Calculated properties

r²SCAN run on monoclinic ZrO2 (space group P21/c), F on O's site, charge +1, on the O site with 3 Zr at 2.05 to 2.16 Å finished: average Bader charge of 2 Zr atoms 2.2 Å from the defect center = 2.67 e, Bader charge of one Zr atom 2.3 Å from the defect center = 2.67 e, Bader charge of one O atom 2.5 Å from the defect center = -1.36 e, Bader charge of one O atom 2.6 Å from the defect center = -1.30 e, Bader charge of one O atom 2.7 Å from the defect center = -1.30 e, average Bader charge of 3 O atoms 2.8 Å from the defect center = -1.30 e